DFT results

Q: What does r2SCAN on r2SCAN+rVV10 geometries give for intact adsorbed AlMe2Cl on AlN(101̄0) with one NH₂ on each surface Al atom and one H on each surface N atom (surface coverage 1.08 nm⁻²)?
A: The shift of the vacuum level by the adsorbate (relative to the adsorbate-free surface) is 1.01 eV.